## beta-Ga<sub>2</sub>O<sub>3</sub>
an optimally tuned hybrid (PBE-based) results
tuned short-range Hartree–Fock exchange fraction: 27.6 %
spread of the WF selected for tuning: 1.04 Å²